Calculated properties

Ti₄TaAl₅ (P4/mmm, No. 123), point defect Ga_{Al} (site 2 of 3), 1 in 20
functional: r2SCAN+SOC
remark: doubtful: it includes the strain energy of another functional's geometry
ΔE_sub: 0.00 eV

In₃PAs₂ (P2₁, No. 4), point defect Sn_{In} (site 2 of 3), 1 in 12
functional: PBEsol+D3
remark: doubtful: it includes the strain energy of another functional's geometry
ΔE_sub: 0.78 eV

In5AsSb4 (I-4), Te substituting for Sb, 1 in 12
functional: HSE06
remark: doubtful
ΔE_sub: 0.29 eV

Ta2V3Co (R-3m), Nb substituting for V, 1 in 12
functional: r2SCAN+rVV10
ΔE_sub: 0.73 eV

AgInSe2 (R-3m), As substituting for In, 1 in 7
functional: HSE06
remark: doubtful: it includes the strain energy of another functional's geometry
ΔE_sub: 1.15 eV

La₃Pd₄Ge₄ (C2/m, No. 12), point defect Ga_{Ge} (5-fold site), 1 in 12
functional: r²SCAN
ΔE_sub: 0.08 eV

eta-Fe₅Si₃, point defect Au_{Si}, 1 in 12
functional: MS-PBEl
remark: doubtful: it includes the strain energy of another functional's geometry
ΔE_sub: 2.25 eV

YScO3 (Pnma), La substituting for Y, 1 in 8
functional: SG4
ΔE_sub: 0.27 eV

SbBO₃, point defect Ti_{Sb} in a sheet, 1 in 6
functional: PBEsol
ΔE_sub: -2.62 eV

ZrSiC2 (P3m1), In substituting for Zr, 1 in 9
functional: LDA
remark: doubtful: it includes the strain energy of another functional's geometry
ΔE_sub: 2.89 eV

PbTi3O7 (P21/m), Ta substituting for Ti (site 3 of 3), 1 in 12
functional: MS-PBEl
remark: doubtful: it includes the strain energy of another functional's geometry
ΔE_sub: 1.55 eV

NbB2 (P-3m1), Se substituting for B, 1 in 36
functional: HSE06
remark: doubtful: it includes the strain energy of another functional's geometry
ΔE_sub: 8.23 eV